Simulation summary

r2SCAN meta-GGA predicts that a silicon substitutional on tin (SiSn) in ordered Sn<sub>0.1</sub>Ge<sub>0.9</sub> (I-4m2) (1 out of 5) has a substitution energy E<sub>sub</sub> of -0.22 eV.

r2SCAN+D3(BJ)-ATM gives Li substituting for Ga (3-fold site) in MoGa3 (P42/mnm) (1 in 24) a substitution energy E<sub>sub</sub> of 1.12 eV.

HSE06 hybrid DFT predicts that a sulfur substitutional on oxygen (SO) in barium iron niobate (Fm-3m) (1 out of 24) (remark: not the ground state; doubtful: it includes the strain energy of another functional's geometry) has a substitution energy E<sub>sub</sub> of 3.69 eV.

PET-OMat-S (machine-learned potential) gives an iron substitutional on platinum (FePt) in Cu3Au-type TiPt<sub>3</sub> (1 out of 24) a substitution energy E<sub>sub</sub> of 0.58 eV.

PET-OMat-S (machine-learned potential) gives a palladium substitutional on nickel (PdNi) (next to 12 Ni) in CrNi<sub>7</sub> (Fm-3m) (1 out of 28) a substitution energy E<sub>sub</sub> of 0.18 eV.

DFT (PBEsol) predicts that a gallium substitutional on lead (GaPb) (site 2 of 7) in Pb<sub>7</sub>S<sub>3</sub>Se<sub>3</sub>Te (P1) (1 out of 14) has a substitution energy E<sub>sub</sub> of 0.86 eV.

HSE06 hybrid DFT predicts that a sulfur substitutional on phosphorus (SP) in ordered CdGe<sub>0.5</sub>Si<sub>0.5</sub>P<sub>2</sub> (I-4) (1 out of 20) (remark: doubtful: it includes the strain energy of another functional's geometry) has a substitution energy E<sub>sub</sub> of 0.57 eV.

r2SCAN+SOC gives Al substituting for Ga in Ti5Ru4Ga (P4/mmm) (1 in 4) (remark: doubtful: it includes the strain energy of another functional's geometry) a substitution energy E<sub>sub</sub> of 0.15 eV.

SevenNet-l3i5 (machine-learned potential) predicts that Se substituting for I in a sheet of SrHI (1 in 8) has a substitution energy E<sub>sub</sub> of 0.79 eV.

N12 gives a sulfur substitutional on chlorine (SCl) in CsMgTlCl<sub>6</sub> (P312) (1 out of 18) (remark: doubtful: it includes the strain energy of another functional's geometry) a substitution energy E<sub>sub</sub> of 2.69 eV.

DFT (PBEsol) gives a sulfur substitutional on oxygen (SO) (site 3 of 4) in ordered CuIn<sub>0.75</sub>Ga<sub>0.25</sub>O<sub>2</sub> (P2/m) (1 out of 16) a substitution energy E<sub>sub</sub> of 2.41 eV.

WC gives a chlorine substitutional on fluorine (ClF) in Rb<sub>2</sub>NaTiF<sub>6</sub> (Fm-3m) (1 out of 24) (remark: doubtful: it includes the strain energy of another functional's geometry) a substitution energy E<sub>sub</sub> of 2.44 eV.

MACE-MPA-0 (machine-learned potential) gives a sulfur substitutional on phosphorus (SP) in chalcopyrite-type zinc tin phosphide (1 out of 16) a substitution energy E<sub>sub</sub> of -0.57 eV.

WC gives an aluminum substitutional on silicon (AlSi) in lithium metasilicate (Cmc2<sub>1</sub>) (1 out of 6) (remark: doubtful: it includes the strain energy of another functional's geometry) a substitution energy E<sub>sub</sub> of 2.62 eV.

SevenNet-l3i5 (machine-learned potential) gives a chlorine substitutional on fluorine (ClF) (site 2 of 6) in Ag<sub>3</sub>SbF<sub>12</sub> (P-1) (1 out of 24) a substitution energy E<sub>sub</sub> of 1.27 eV.

MACE-MPA-0 (machine-learned potential) predicts that Pd substituting for Ge in Y5Ge3 (P63/mcm) (1 in 12) has a substitution energy E<sub>sub</sub> of 0.86 eV.

r2SCAN meta-GGA gives a germanium substitutional on gallium (GeGa) (next to 4 Sb) in ordered GaAs<sub>0.5</sub>Sb<sub>0.5</sub> (P3m1) (1 out of 16) (remark: doubtful) a substitution energy E<sub>sub</sub> of 1.08 eV.

PET-OMat-S (machine-learned potential) predicts that a sodium substitutional on nickel (NaNi) in L12 Ni<sub>3</sub>Sn (1 out of 24) has a substitution energy E<sub>sub</sub> of 1.68 eV.

PET-MAD-S 1.6 (machine-learned potential) gives a titanium substitutional on calcium (TiCa) in Ca<sub>2</sub>ScRh<sub>7</sub>P<sub>3</sub> (I-4m2) (1 out of 4) a substitution energy E<sub>sub</sub> of 0.92 eV.

DFT (PBEsol) predicts that a bromine substitutional on chlorine (BrCl) in Cs<sub>2</sub>NbClI<sub>5</sub> (I4mm) (1 out of 4) has a substitution energy E<sub>sub</sub> of 0.31 eV.

OFR2 predicts that Ru substituting for Hf in Hf2Si (I4/mcm) (1 in 16) (remark: doubtful: it includes the strain energy of another functional's geometry) has a substitution energy E<sub>sub</sub> of 0.91 eV.

PET-MAD-S 1.6 (machine-learned potential) gives a platinum substitutional on copper (PtCu) (site 2 of 2) in SrCu (P6<sub>3</sub>/mmc) (1 out of 16) a substitution energy E<sub>sub</sub> of -1.85 eV.

PET-OMAD-S (machine-learned potential) predicts that a silver substitutional on iridium (AgIr) in IrPd<sub>3</sub>Al<sub>4</sub> (R3) (1 out of 4) has a substitution energy E<sub>sub</sub> of 1.15 eV.

SevenNet-0 (machine-learned potential) predicts that a molybdenum substitutional on iron (MoFe) (next to 7 Fe, 3 Ni and 4 P) in Fe<sub>2</sub>NiP (P1) (1 out of 16) has a substitution energy E<sub>sub</sub> of 0.12 eV.

PET-MAD-S 1.6 (machine-learned potential) gives Se substituting for As (next to 1 Al and 3 Ga) in InGaAlAs3 (P3m1) (1 in 12) a substitution energy E<sub>sub</sub> of -0.23 eV.

r2SCAN meta-GGA gives a tellurium substitutional on phosphorus (TeP) (4-fold site) in MgP<sub>2</sub> (Cmce) (1 out of 24) (remark: doubtful) a substitution energy E<sub>sub</sub> of 1.57 eV.

DFT (PBEsol) gives La substituting for Pu in PuAl2 (Fd-3m) (1 in 16) a substitution energy E<sub>sub</sub> of 0.09 eV.

r2SCAN+SOC predicts that an indium substitutional on palladium (InPd) (next to 2 Pd, 6 Ru and 4 Ta) in Ta<sub>2</sub>Ru<sub>3</sub>Pd<sub>3</sub> (Pmmm) (1 out of 12) (remark: doubtful: it includes the strain energy of another functional's geometry) has a substitution energy E<sub>sub</sub> of 0.32 eV.

HSE06 hybrid DFT gives an iridium substitutional on hafnium (IrHf) in Hf<sub>2</sub>Ge (I4/mcm) (1 out of 16) a substitution energy E<sub>sub</sub> of 1.34 eV.

PET-OMat-S (machine-learned potential) predicts that a hafnium substitutional on calcium (HfCa) in ordered Ba<sub>0.875</sub>Ca<sub>0.125</sub> (Fm-3m) (1 out of 4) has a substitution energy E<sub>sub</sub> of 2.78 eV.

rev-vdW-DF2 gives an indium substitutional on germanium (InGe) in ordered Sn<sub>0.4</sub>Ge<sub>0.2</sub>Si<sub>0.4</sub> (C2/m) (1 out of 6) (remark: doubtful: it includes the strain energy of another functional's geometry) a substitution energy E<sub>sub</sub> of 0.69 eV.

r2SCAN meta-GGA gives a mercury substitutional on cadmium (HgCd) (site 1 of 6) in ordered CdS<sub>0.625</sub>Se<sub>0.125</sub>Te<sub>0.25</sub> (Pmm2) (1 out of 16) a substitution energy E<sub>sub</sub> of 0.98 eV.